Within r2SCAN+U, orthorhombic Li2FeBr4 (Cmmm) is found to have a C11 of 34.5 GPa, a C12 of 14.7 GPa, a C13 of 8.7 GPa, a C22 of 41.0 GPa, a C23 of 15.2 GPa and a C33 of 53.8 GPa.
cubic Ce6Mg23Sn (Fm-3m) was studied in r2SCAN, where its wavelength at the reflectance minimum equals 610 nm and its dip reflectance equals 59 %.
Nd(HCO2)3 (R3m) was studied in r2SCAN shifted to the HSE06 gap, where its real part of the refractive index at 589 nm with the electric field perpendicular to c equals 1.72 and its refractive index along the c axis at 589 nm equals 1.70.
Within r2SCAN, Cs3Rh2O6 (R-3) is found to have a transport spin polarisation of -100 %.
Fr3Sb2Br9 (P-3m1) was studied in r2SCAN+rVV10 shifted to the HSE06 gap, where its static refractive index n(0) equals 2.19, its high-frequency dielectric constant equals 4.79, its n(589 nm) equals 2.43, its optical anisotropy Δn in the long-wavelength limit equals 0.005, its Δn(589 nm) equals 0.010 and its energy at which direct absorption first reaches 1 per micrometre equals 2.47 eV.
HgWCl6 (C2/m) was studied in r2SCAN+U+rVV10, where its cell volume per atom equals 26.2 Å^3/atom.
Within r2SCAN, rhombohedral Pd4Ga3 (R-3) is found to have an average interband contribution to Im(ε) in the 800–2500 nm range of 49.
Within r2SCAN+rVV10, C10H14O4Pd (P21/c) is found to have a cell volume per atom of 8.8 Å^3/atom.
cubic Fe7Ni (Im-3m) was studied in r2SCAN, where its rigidity modulus equals 90.6 GPa, its modulus of elasticity equals 235 GPa, its transverse contraction ratio equals 0.30, its theoretical density equals 8.04 g/cc, its K equals 193 GPa and its universal anisotropy index A^U equals 0.30.
Within r2SCAN+U, trigonal Rb3KFe2O8 (P-3m1) is found to have a magnetization M of 0.00 μB per atom.
Within r2SCAN, monoclinic Zr2IrP (P2_1/m) is found to have a density of states at the Fermi level with spin-orbit coupling of 0.59 per eV per atom and a cohesive energy Ec including the spin-orbit interaction of 6.44 eV atom⁻¹.
monoclinic La2Mg3Ru2 (C2/m) was studied in r2SCAN, where its reflectance at 450 nm equals 57 %, its reflectance at 550 nm equals 58 %, its reflectance at 633 nm equals 58 % and its reflectance at 650 nm equals 59 %.